Simulation summary

Within GFN1-xTB (tight binding), Ga7P6As (space group R3m) is found to have a volume of 22.7 A^3/atom.
Within PET-OMat-S (machine-learned potential), ordered In₀.₅Ga₀.₂₅Al₀.₂₅As (space group Pmm2) is found to have a volume of 26.5 A^3/atom.
Within PBE, LaYBr₃Cl₃ (space group P-6) (biaxially strained by +1.5% in the (0001) plane) is found to have a volume of 28.5 A^3/atom.
Within GFN1-xTB (tight binding), ordered In₀.₂₅Ga₀.₂₅Al₀.₅P (space group Pm) is found to have a volume of 22.7 A^3/atom.
InGa₂P₂As (space group Imm2) (uniaxial strain ∥ [100]: -1.2%) was studied in MACE-MPA-0 (machine-learned potential), where its volume equals 23.5 A^3/atom.
ordered Cd₀.₅Hg₀.₅Se (space group P3m1) (uniaxial strain ∥ [1-100]: -1.2%) was studied in PBE, where its volume equals 30.3 A^3/atom.
InGaAlAs₃ (space group Pmm2) (uniaxial strain ∥ [001]: +1.5%) was studied in PBEsol, where its volume equals 24.7 A^3/atom.
Within SevenNet-l3i5 (machine-learned potential), Mn₃Ga (space group P2₁/m) (biaxially strained by +0.5% in the (010) plane) (remark: doubtful) is found to have a volume of 12.1 A^3/atom.